DFT results

GaInN$_{2}$ (P3m1, trigonal) was studied in PBEsol, where its lattice parameter along the a axis equals 3.354 Å and its lattice parameter c equals 5.501 Å. Within PBE, Al substituting for Si (site 5 of 5) in Ge$_{3}$Si$_{5}$ (Pm, monoclinic) (1 in 20) is found to have a lattice parameter along the a axis of 6.846 Å, a lattice parameter b of 3.958 Å, a lattice parameter c of 6.841 Å, an average nearest-neighbor distance at the 4-coordinate dopant site of 2.460 Å and a volumetric strain based on volume per atom of 0.862 %. Within PBEsol, vanadium substituting for Hf in Fe$_{2}$Hf (Fd-3m, cubic) (1 in 8) (remark: doubtful) is found to have a lattice parameter along the a axis of 6.842 Å, an average nearest-neighbor distance at the 16-coordinate dopant site of 2.841 Å and a volumetric strain based on volume per atom of -1.839 %. SnMgO$_{3}$ (R3m, rhombohedral) (under +2% of biaxial strain in the (0001) plane (on the ordered crystal's own axes)) was studied in rev-vdW-DF2, where its lattice parameter along the a axis equals 3.333 Å and its lattice parameter c equals 22.09 Å. Within PBEsol, Ge2SiN4 (Pm) is found to have a lattice parameter along the a axis of 7.907 Å, a lattice parameter b of 3.024 Å, a lattice parameter c of 7.913 Å, a ρ of 4.647 g/cc, a ⟨d$_{NN}$⟩ of 1.786 Å and a lattice angle β of the conventional cell of 120.0 degrees. Within PBEsol, SnGeSb$_{2}$ (I-42d, tetragonal) is found to have a lattice parameter along the a axis of 8.127 Å and a lattice parameter c of 6.183 Å. Within PBEsol, SnGe7 (R3m) is found to have a lattice parameter along the a axis of 4.097 Å and a lattice parameter c of 40.23 Å. Within r²SCAN, In substituting for W in WHfO$_{4}$ (Cmmm, orthorhombic) (1 in 4) is found to have a lattice parameter along the a axis of 6.769 Å, a lattice parameter b of 6.899 Å, a lattice parameter c of 3.108 Å, an average nearest-neighbor distance at the 6-coordinate dopant site of 2.177 Å and a volumetric strain based on volume per atom of 1.495 %. Within PBE+D3(BJ), Br substituting for S (next to 2 Mo and 1 Zr) in ZrMoS4 (Pmma) (12.5% Br) is found to have a lattice parameter along the a axis of 12.08 Å, a lattice parameter b of 3.338 Å, a lattice parameter c of 5.860 Å, an average nearest-neighbor distance at the 3-coordinate dopant site of 2.662 Å and a volumetric strain based on volume per atom of 3.308 %. Within PBE+D3(BJ), ZrTe$_{2}$ (P-3m1, trigonal) is found to have a lattice parameter along the a axis of 3.866 Å, a lattice parameter c of 6.518 Å, a ρ of 6.820 g/cc, a ⟨d$_{NN}$⟩ of 2.881 Å and an average spacing between adjacent layers of 6.518 Å. When it is measured, a = 3.95, c = 6.63 Å (octahedral coordination) and the density is 6.38 g/cm³. Within r²SCAN, S substituting for P in LaNi2P2 (I4/mmm) (10% S) is found to have a lattice parameter along the a axis of 3.898 Å, a lattice parameter c of 10.55 Å, an average nearest-neighbor distance at the 5-coordinate dopant site of 2.487 Å and a volumetric strain based on volume per atom of 3.857 %. P substituting for Si (site 4 of 4) in SiGe (P3m1) (1 in 16) was studied in PBEsol, where its lattice parameter along the a axis equals 3.929 Å, its lattice parameter c equals 12.76 Å, its average nearest-neighbor distance at the 4-coordinate dopant site equals 2.382 Å and its volumetric strain based on volume per atom equals -0.419 %. Sn$_{4}$Ag$_{3}$Au$_{2}$Ni$_{3}$ (P2/m, monoclinic) was studied in PBE, where its lattice parameter along the a axis equals 6.311 Å, its lattice parameter b equals 4.236 Å, its lattice parameter c equals 8.433 Å, its ρ equals 10.32 g/cc, its ⟨d$_{NN}$⟩ equals 2.674 Å and its lattice angle β of the conventional cell equals 102.3 degrees. Nb$_{2}$ZrHfO$_{8}$ (P-4m2, tetragonal) was studied in PBE, where its lattice parameter along the a axis equals 3.586 Å and its lattice parameter c equals 10.32 Å. Within PBE, Zr2MoRh3 (R-3m) is found to have a lattice parameter along the a axis of 5.343 Å and a lattice parameter c of 12.41 Å. Within PBEsol, Cd$_{2}$SeTe (P-4m2, tetragonal) is found to have a lattice parameter along the a axis of 4.456 Å and a lattice parameter c of 6.273 Å. Sn$_{2}$MgBr$_{6}$ (P-31m, trigonal) was studied in PBEsol, where its lattice parameter along the a axis equals 7.111 Å, its lattice parameter c equals 6.293 Å, its ρ equals 4.466 g/cc, its ⟨d$_{NN}$⟩ equals 2.753 Å and its shortest interatomic contact equals 2.695 Å. Within r2SCAN+D3(BJ), Mg2H2O3 (P-3m1) is found to have a lattice parameter along the a axis of 3.034 Å, a lattice parameter c of 7.216 Å, a ρ of 2.846 g/cc, a ⟨d$_{NN}$⟩ of 1.436 Å and an average spacing between adjacent layers of 7.216 Å. CuCo (P2/m, monoclinic) was studied in PBEsol, where its lattice parameter along the a axis equals 4.384 Å, its lattice parameter b equals 2.446 Å, its lattice parameter c equals 8.201 Å, its ρ equals 9.367 g/cc, its ⟨d$_{NN}$⟩ equals 2.428 Å and its lattice angle β of the conventional cell equals 99.06 degrees. Within PBE, AlGaNAs (P3m1, trigonal) is found to have a lattice parameter along the a axis of 3.619 Å, a lattice parameter c of 6.035 Å, a ρ of 4.503 g/cc, a ⟨d$_{NN}$⟩ of 2.077 Å and a shortest interatomic contact of 1.888 Å. Al substituting for Fe (site 5 of 6) in NiPdCoFe$_{3}$ (P4mm, tetragonal) (16.7% Al) was studied in PBEsol, where its lattice parameter along the a axis equals 2.655 Å, its lattice parameter c equals 20.04 Å, its average nearest-neighbor distance at the 12-coordinate dopant site equals 2.525 Å and its volumetric strain based on volume per atom equals 0.789 %. Cr substituting for Mo in WMoSe3Te (P3m1) (1 in 4) was studied in r2SCAN+rVV10, where its lattice parameter along the a axis equals 3.356 Å, its lattice parameter c equals 13.36 Å, its average nearest-neighbor distance at the 6-coordinate dopant site equals 2.468 Å and its volumetric strain based on volume per atom equals -0.821 %. In substituting for Ge (site 2 of 2) in GeSi$_{2}$N$_{4}$ (Pm, monoclinic) (1 in 4) was studied in PBEsol, where its lattice parameter along the a axis equals 7.836 Å, its lattice parameter b equals 2.997 Å, its lattice parameter c equals 7.853 Å, its average nearest-neighbor distance at the 4-coordinate dopant site equals 2.005 Å and its volumetric strain based on volume per atom equals 3.470 %. Within PBE, Al$_{2}$AsSb (R3m, rhombohedral) is found to have a lattice parameter along the a axis of 4.230 Å, a lattice parameter c of 20.77 Å, a ρ of 3.879 g/cc, a ⟨d$_{NN}$⟩ of 2.542 Å and a shortest interatomic contact of 2.488 Å. Within PBE, Al$_{3}$Ga$_{2}$InN$_{6}$ (Cm, monoclinic) is found to have a lattice parameter along the a axis of 11.88 Å, a lattice parameter b of 3.223 Å and a lattice parameter c of 7.670 Å. Within r²SCAN, Ta substituting for Hf (site 1 of 2) in Sn$_{2}$Hf$_{3}$Ca$_{3}$C$_{2}$ (P-4m2, tetragonal) (16.7% Ta) is found to have a lattice parameter along the a axis of 4.677 Å, a lattice parameter c of 9.362 Å and a volumetric strain based on volume per atom of -0.869 %. Ga substituting for Mg in wurtzite MgTe (25% Ga) was studied in PBEsol, where its lattice parameter along the a axis equals 4.649 Å, its lattice parameter c equals 7.073 Å, its average nearest-neighbor distance at the 4-coordinate dopant site equals 2.741 Å and its volumetric strain based on volume per atom equals -0.947 %. Within PBEsol, Se substituting for Sb in zinc-blende GaSb (F-43m) (1 in 16) is found to have a lattice parameter along the a axis of 6.112 Å, an average nearest-neighbor distance at the 4-coordinate dopant site of 2.606 Å and a volumetric strain based on volume per atom of -0.047 %. Au substituting for Pt in PtHfSi (Pnma, orthorhombic) (25% Au) was studied in PBEsol, where its lattice parameter along the a axis equals 6.541 Å, its lattice parameter b equals 3.897 Å, its lattice parameter c equals 7.531 Å, its average nearest-neighbor distance at the 4-coordinate dopant site equals 2.538 Å and its volumetric strain based on volume per atom equals 1.361 %. Within PBEsol, Ti substituting for Zr in ZrO$_{2}$ (P4$_{2}$/nmc, tetragonal) (1 in 8) is found to have a lattice parameter along the a axis of 3.585 Å, a lattice parameter c of 5.073 Å, an average nearest-neighbor distance at the 4-coordinate dopant site of 1.874 Å and a volumetric strain based on volume per atom of -1.730 %. Within r²SCAN, Na substituting for K in K$_{2}$SbNbO$_{6}$ (Pmm2, orthorhombic) (1 in 8) is found to have a lattice parameter along the a axis of 3.972 Å, a lattice parameter b of 7.917 Å, a lattice parameter c of 4.001 Å, an average nearest-neighbor distance at the 12-coordinate dopant site of 2.789 Å and a volumetric strain based on volume per atom of -0.523 %. Within PBE, P substituting for O (next to 2 Ta) in TaScBa$_{2}$O$_{6}$ (Amm2, orthorhombic) (8.33% P) is found to have a lattice parameter along the a axis of 8.361 Å, a lattice parameter b of 6.069 Å, a lattice parameter c of 6.069 Å, an average nearest-neighbor distance at the 2-coordinate dopant site of 2.442 Å and a volumetric strain based on volume per atom of 6.928 %.